Calculated properties

formula & symmetry & theory & result \\
\hline
tetragonal Mg6BaSi2 & P4/mmm & r2SCAN & DOS(E_F) 0.29 per eV per atom \\
tetragonal Cu2As & P4/nmm & r2SCAN & imaginary part of the dielectric constant due to interband transitions at 3 eV 19; imaginary part of the dielectric constant due to interband transitions at 5 eV 8.8 \\
monoclinic Sr2P3 & P21/c & r2SCAN+rVV10 & electron m* at 4° relative to [10−1] 0.73 m_e; effective mass of conduction electrons along a direction inclined 28° to the reciprocal lattice vector a* 0.88 m_e; conduction-band effective mass along b 1.4 m_e \\
BaLa5Te8 & I-4 & r2SCAN+rVV10 & mean Bader effective charge Q_B of Ba 1.32 e; mean Bader effective charge Q_B of La 1.67 e; mean Bader effective charge Q_B of Te -1.21 e \\